Crystal & Space group & System & Theory & Remark & ²⁷Al quadrupolar coupling constant [MHz] & net spin within the atom's Voronoi cell [electrons] \\
\hline
theta-Al2O3 & #12 & Si_Al defect, charge 0, spin 1/2, on the Al site with 4 O at a mean 1.77 Å, about C1 symmetry, nucleus: Al with 4 O at 1.77 to 1.83 Å, 2.56 Å from the atom with the most spin & DD-PBE0 on HSE06 geometries & this charge is never the stable one & 5.97 & 0.170 \\